Calculated properties

r2SCAN run on orthorhombic CrGaMg2N4 (space group #31) finished: conduction-band effective mass = 3.00 mₑ
r2SCAN run on rhombohedral Ba4Ir3O12Ti (space group #166) finished: ΔH_f = -2.2 eV/atom
r2SCAN run on Ni6Cu5Sb (space group P2/m) finished: Ni 3d projected DOS at the Fermi level (states/eV per Ni atom) = 0.66, Cu 3d projected DOS at the Fermi level (states/eV per Cu atom) = 0.15, Sb 5s projected DOS at the Fermi level (states/eV per Sb atom) = 0.044, Sb 5p projected DOS at the Fermi level (states/eV per Sb atom) = 0.27
r2SCAN shifted to the HSE06 gap run on AgGaGe2O6 (space group C2/c) finished: energy at which direct absorption first reaches 1 per micrometre = 3.85 eV, calculated absorption onset relative to the band gap = 1.10 eV, energy at which direct absorption first reaches 10 per micrometre = 5.42 eV, direct optical absorption coefficient α at λ = 589 nm = 0.00 per μm, ideal solar cell efficiency for a 0.5 μm thick absorber with direct absorption only = 1.5 %
r2SCAN run on orthorhombic BaMg6Sr6 (space group #71) finished: ΔH_f = 0.0 eV/atom
r2SCAN run on orthorhombic Au3GeY4 (space group #25) finished: unscreened Drude plasma frequency ħω_p = 3.02 eV, minimum Drude plasma frequency over polarization directions = 1.28 eV, lowest plasmon energy = 12.84 eV, plasmonic quality factor −ε_1/ε_2 at 633 nm = 0.29, total solar absorptance of an opaque surface = 44 %, luminous transmittance of a 10 nm thick film = 36 %
r2SCAN run on GdCu2O4 (space group I41/a) finished: density of states effective mass for electrons = 1.6 mₑ, CB effective density of states at 300 K = 5.2e+19 per cm³, E(next same-spin CB) − E(lowest CB) = 0.47 eV, hole effective mass m_h* = 6.1 mₑ, m*_DOS,h = 8.3 mₑ, N_v at 300 K = 6e+20 per cm³
HSE06 run on tetragonal MnO4Yb (space group #141) finished: calculated E_g (direct) = 2.46 eV
r2SCAN run on rhombohedral NpS2Th (space group #166) finished: atomic volume = 23 Å³ per atom
r2SCAN + spin-orbit coupling run on KHICl (space group Pm) finished: SOC-induced valence-band spin splitting = 0.00 meV, valence-band linear Rashba/Dresselhaus spin-splitting coefficient = 0.06 eV Å, conduction-band spin splitting = 0.00 meV
r2SCAN run on orthorhombic CrS4ScZn (space group #74) finished: b-axis electron effective mass = 0.38 mₑ, electron effective mass along a = 0.48 mₑ, conduction-band effective mass along c = 0.85 mₑ
r2SCAN+rVV10 run on Na2Ni(CN)4·3H2O (space group P-1) finished: Ni 3d orbital occupancy per atom = 8.6, occupied Ni 3d band centre relative to the VBM = -1.69 eV, C 2p orbital occupancy per atom = 2.5, occupied C 2p band centre relative to the VBM = -4.00 eV, O 2p orbital occupancy per atom = 5.0, occupied O 2p band centre relative to the VBM = -4.52 eV
r2SCAN+rVV10 run on BS (space group R3m) finished: m_e* (∥ ab) = 0.30 mₑ, conduction-band effective mass along c = 2.6 mₑ
r2SCAN run on tetragonal Fe2ScV (space group #123) finished: reflectance (λ = 450 nm) = 51 %, reflectance (λ = 550 nm) = 52 %, reflectance (λ = 633 nm) = 55 %, reflectance (λ = 650 nm) = 56 %
r2SCAN run on Sr2InZrS5 (space group Cmc21) finished: ⟨V_Bader⟩(Sr) = 18.7 Å^3, ⟨V_Bader⟩(In) = 17.3 Å^3, ⟨V_Bader⟩(Zr) = 14.5 Å^3, ⟨V_Bader⟩(S) = 28.7 Å^3
r2SCAN run on tetragonal NiPdZr4 (space group #124) finished: EFG tensor eigenvalue V_zz for Zr = -7.07 ×10²¹ V/m², (V_xx − V_yy)/V_zz at the Zr site = 0.78, absolute value of the nuclear quadrupole coupling constant of zirconium = 30.1 MHz, highest NQR transition frequency for Zr = 8.24 MHz, EFG tensor eigenvalue V_zz for Ni = 1.85 ×10²¹ V/m², (V_xx − V_yy)/V_zz at the Ni site = 0.00
r2SCAN run on Rh2NiSb (space group P4/mmm) finished: volume magnetization μ_0M = 0.18 T, degree of spin polarisation at the Fermi energy = -19 %
r2SCAN run on LaCo4Ge2 (space group P42/mnm) finished: Co–Ge nearest-neighbor distance = 2.48 Å, La–Ge nearest-neighbor distance = 3.02 Å
r2SCAN run on tetragonal Ni2PdSc (space group #123) finished: mean net atomic charge of Sc from Bader analysis = 1.56 e, mean net atomic charge of Ni from Bader analysis = -0.37 e, mean net atomic charge of Pd from Bader analysis = -0.83 e
r2SCAN run on Ca2Ga5Ge (space group Cmcm) finished: ⟨V_Bader⟩(Ca) = 14.5 Å^3, ⟨V_Bader⟩(Ga) = 21.5 Å^3, ⟨V_Bader⟩(Ge) = 29.6 Å^3
r2SCAN+U run on triclinic CoNi2O6Sb (space group #1) finished: C11 = 325 GPa, C12 = 147 GPa, C13 = 138 GPa, C22 = 317 GPa, C23 = 130 GPa, C33 = 286 GPa
r2SCAN run on orthorhombic B4Ca2Ir4Pt (space group #69) finished: volume-specific absorption cross-section σ_abs/V of a small sphere in H₂O (400–700 nm) = 16 μm²/μm³, volume-specific absorption cross-section σ_abs/V of a small sphere in H₂O (700–1350 nm) = 3.2 μm²/μm³
r2SCAN+rVV10 run on triclinic CdH10C8O12 (space group #2) finished: B/G = 2.06, longitudinal sound velocity v_L = 4.71 km s⁻¹, sound velocity v_T (shear mode) = 2.55 km s⁻¹, average sound velocity = 2.85 km s⁻¹, Debye temperature T_D = 402 K, minimum lattice thermal conductivity = 1.2 W m⁻¹ K⁻¹
r2SCAN+rVV10 shifted to the HSE06 gap run on Rb3La2SmS6 (space group C2/m) finished: n(589 nm, E ⊥ ab) = 2.15, n_b(589 nm) = 2.28, refractive index n_a at 589 nm = 2.28
r2SCAN run on Ti3NbGa2 (space group P4/mmm) finished: Ti 3d projected DOS at the Fermi level (states/eV per Ti atom) = 0.93, Nb 4d projected DOS at the Fermi level (states/eV per Nb atom) = 0.79, Ga 4s projected DOS at the Fermi level (states/eV per Ga atom) = 0.012, Ga 4p projected DOS at the Fermi level (states/eV per Ga atom) = 0.26
r2SCAN+rVV10 run on Cs3BS3 (space group P21/c) finished: ΔH_f = -1.3 eV/atom
r2SCAN+U run on orthorhombic Cr2LuO8Y (space group #22) finished: conduction-band effective mass = 4.00 mₑ
r2SCAN run on orthorhombic Mg3MoN3 (space group #63) finished: mean net atomic charge of Mg from Bader analysis = 1.70 e, mean net atomic charge of Mo from Bader analysis = 0.85 e, mean net atomic charge of N from Bader analysis = -1.99 e
r2SCAN run on monoclinic AlAu4Ge (space group #15) finished: ρλ product along the least favorable axis = 14.2 ×10⁻¹⁶ Ω m²
r2SCAN run on tetragonal AgLa3Zn2 (space group #123) finished: L* = 81, CIE a* = -2, b* value = 0.00, C*_ab = 2
r2SCAN run on orthorhombic BaMgO2 (space group #63) finished: electron effective mass along a = 0.32 mₑ, b-axis electron effective mass = 0.76 mₑ, conduction-band effective mass along c = 1.2 mₑ
r2SCAN run on tetragonal AcEuMg2 (space group #123), europium-151 Mössbauer spectra finished: Eu isomer shift relative to EuF3 = -7.3 mm/s, Eu quadrupole coupling constant = 0.77 mm/s, EFG tensor eigenvalue V_zz for Eu = 0.61 ×10²¹ V/m², (V_xx − V_yy)/V_zz at the Eu site = 0.00